At the hybrid DFT (HSE06) level, a dangling bond of C3≡Si• type near the SiO₂/4H-SiC(112̄0) interface (0.8 Å into the 4H-SiC from interface 1) (remark: one site in one model; shallow levels aren't counted) shows a lowest-formation-energy charge state with the Fermi level at the valence band edge of 4H-SiC of 1 e and a q at E_F = E_CBM (4H-SiC) of -1 e.